Simulation summary

formula, symmetry, system, method, remark, work function [eV]
BaCu2Ga5, Immm, "(010) surface, 14.2 Å film", HSE12s, -, 3.94
(11-20)-oriented MgTi2C surface, "R-3m, #166", 6.1 Å thick film, DFT-PBEsol, -, 3.35
ordered MoS0.5Te1.5, -, "Bi(Te) center (site 2 of 3) in a sheet, on 1 of 18 sublattice sites", SOGGA, doubtful, 5.09
Mo2CSi, P-6m2, "(11-20) surface, 8.9 Å film", DFT-PBEsol, -, 4.29
(110)-oriented Mg3Y4Ru2 surface, "P2/m, #10", 6.8 Å thick film, DFT-HSE06, -, 2.90
V2MnBr6, "C2/m, #12", "two-dimensional crystal, number of layers: 2", DFT (LDA), not the ground state, 4.62
(001)-oriented Na2Li2IrO4 surface, "C2/m, #12", 18.0 Å thick film, r²SCAN+rVV10, -, 2.62
(100)-oriented V3Ru5 surface, "Pbam, #55", 13.0 Å thick film, DFT-HSE06, -, 4.11
(010)-oriented In5AlAs3Sb3 surface, "Amm2, #38", 8.6 Å thick film, DFT-PBEsol, -, 4.37
(110)-oriented Zr4CoAg surface, "P4/mmm, #123", 9.0 Å thick film, vdW-DF-C09, -, 3.28
Ag3Cu, R-3m, "(10-10) surface, 8.1 Å film", DFT-r2SCAN, -, 4.30
ZrAuGa, -, "thin film exposing the (110) face, ca. 13 Å thick", BEEF-vdW, -, 4.13